Computed values

When gaseous IrHCl2 (name: dichlorohydridoiridium) is calculated with ωB97M-V//ωB97X-D3(BJ), the E(cation, optimized) − E(cation, neutral geometry) is -0.04 eV and the energy of the optimised anion relative to the vertically formed anion is -0.16 eV.
When the etch step (*O)3SiF + PF3(g) → (*O)2SiF2 + *OPF2 (PF3 breaking the Si-O back bond) on α-cristobalite SiO2(101) with 4.9 single silanols per nm² (1.63 nm² cell) is calculated with r2SCAN+rVV10 (remark: not checked against measurements), the adsorption energy of the pre-reaction complex (negative if exothermic) is -0.31 eV and the reaction energy from separated reactants to product is 0.40 eV.
We ran r2SCAN+rVV10 on intact Si–O bond near the amorphous HfO₂/amorphous SiO₂ interface (1.3 Å into the amorphous SiO2 from interface 1, total charge 0, reaction: Si-O + H2 → Si-H + H-O) (remark: one path at one site in one model; not checked against measurements) and found that its relative energy of the initial state (zero: separated neutral site and H₂ gas molecule) is -0.11 eV and its energy at the top of the minimum-energy path relative to the unreacted neutral site and isolated H₂ is 3.81 eV.
We ran r2SCAN ΔSCF on Zr-site As (As_{Zr}) in monoclinic zirconium(IV) oxide (charge -1, atom: O with 1 As at 1.86 Å and 2 Zr at 2.13 to 2.14 Å, 1.9 Å from the defect) (remark: such values missed their lab check) and found that its oxygen 1s core-electron binding energy minus its value at the same site in the defect-free lattice is 0.47 eV, its ΔEB(O 1s) relative to the perfect-crystal O site average is 0.24 eV, its initial-state O 1s binding-energy shift with respect to the corresponding site in the pristine crystal is 0.49 eV and its final-state relaxation contribution to the O 1s BE shift from the perfect-lattice value at the same site is -0.02 eV.
When the initial uptake of Mo(C6H6)2 after the inhibitor bis(dimethylamino)dimethylsilane (100 Pa; a layer with a one-molecule gap in each cell wherever it stays) on clean W(110) vs. a-Si₃N₄ bearing 4.3 NH₂/nm² and 4.3 NH/nm² (precursor at 10 Pa) is calculated with transition-state theory on r2SCAN+rVV10 (no better than guessing on published processes) (remark: this method missed its lab check on sticking probabilities; first steps on ideal surfaces, not a film's selectivity; one patch of a glass that a learned potential made; the limits are for a further step that takes 1 s or no time; the slab has a lower form; this approach missed its lab check on selectivity; uptake on Si3N4 may be too low; uptake on W(110) may be too high), the lower limit of log10 of the uptake-rate ratio W(110)/Si₃N₄ at 150 °C is 16.8, the lower limit of log10 of the uptake-rate ratio W(110)/Si₃N₄ at 250 °C is 14.5, the lower limit of log10 of the uptake-rate ratio W(110)/Si₃N₄ at 350 °C is 13.0, the upper bound on log10 of the uptake-rate ratio, W(110) to Si₃N₄, at 150 °C is 20.4, the upper bound on log10 of the uptake-rate ratio, W(110) to Si₃N₄, at 250 °C is 17.4 and the upper bound on log10 of the uptake-rate ratio, W(110) to Si₃N₄, at 350 °C is 15.2.
When alpha-titanium carbosilicide (averaged over orientations, single crystal with fully diffuse surfaces) is calculated with r2SCAN + a Boltzmann size-effect model (remark: not checked against measurements; its bulk resistivity comes from a calculation that missed its lab check), the ρ_film (5 nm, 295 K) is 34.8 uOhm cm, the ρ_film (10 nm, 295 K) is 27.2 uOhm cm, the ρ_film (20 nm, 295 K) is 23.1 uOhm cm and the ρ_film (50 nm, 295 K) is 20.8 uOhm cm.
We ran DD-PBE0 + transition-state theory with r2SCAN prefactors on missing oxygen atom in amorphous In-Ga-Zn oxide with In, Ga and Zn in the atomic ratio 5:1:6 (162-atom sample no. 5) (remark: a learned potential made the glass; not checked against measurements) and found that its log10 of the defect diffusion coefficient in cm²/s at 100 °C, with the Fermi level at the CBM and trapping at charge 0 is -15.6, its log10 of the defect diffusion coefficient in cm²/s at 200 °C, with the Fermi level at the CBM and trapping at charge 0 is -12.5, its log10 of the defect diffusion coefficient in cm²/s at 300 °C, with the Fermi level at the CBM and trapping at charge 0 is -10.6 and its log10 of the defect diffusion coefficient in cm²/s at 400 °C, with the Fermi level at the CBM and trapping at charge 0 is -9.2.
We ran RPBE//r2SCAN+rVV10 on a neutral C atom on Ge's site in H-covered Ge(001)-2×1 (1.28 nm² cell) (remark: r2SCAN+rVV10 missed its lab check) and found that its energy of the atom in the outermost layer relative to the ninth layer is -1.28 eV, its ΔE(9→2), negative when favorable is -0.41 eV, its segregation energy to the 3rd atomic layer from the 9th, between the dimer rows (negative = energetically favored) is 0.39 eV, its ΔE(9→3) under a dimer row, negative when favorable is -0.49 eV, its segregation energy to the 4th atomic layer from the 9th, between the dimer rows (negative = energetically favored) is 0.29 eV and its segregation energy from layer 9 to layer 4 (beneath a dimer row), negative if favorable is -0.33 eV.
We ran ωB97X-D3(BJ) on gaseous W(tBu)F5⁻ (doublet, anion of: (tert-butyl)pentafluorotungsten) and found that its r(W-C) (center to ligand) is 2.202 Å, its shortest center-to-ligand W-F distance is 1.867 Å, its longest centre–ligand distance r_max(W–F) is 1.966 Å, its smallest carbon–tungsten–fluorine angle is 82 degrees, its θ_max(C–W–F) is 165 degrees and its smallest angle between two W–F bonds at the same W atom is 83 degrees.
When wurtzite Al0.75Sc0.25N with Ca on 4.17% of the cation sites and Hf on 4.17% of the cation sites (stress-free, one quasi-random Al32Sc12Hf2Ca2N48 cell) is calculated with r2SCAN+rVV10 (remark: not checked against measurements), the lattice constant a is 3.271 Å and the unit-cell edge c is 5.023 Å.
When a free pair of neutral boron and molybdenum atoms (lowest electronic state found, spin-unrestricted) is calculated with scalar-relativistic r2SCAN, the net unpaired electron count at an internuclear distance of 0.9 Å is 3, the net unpaired electron count at an internuclear distance of 1 Å is 3, the net unpaired electron count at an internuclear distance of 1.1 Å is 3, the net unpaired electron count at an internuclear distance of 1.2 Å is 3, the net unpaired electron count at an internuclear distance of 1.3 Å is 1 and the net unpaired electron count at an internuclear distance of 1.4 Å is 1.
When Rh (space group Fm-3m) (in shear on (111) along [11-2], other stresses relaxed) is calculated with PBEsol (remark: not checked against measurements), the critical engineering shear strain at the stress peak is 15.6 %.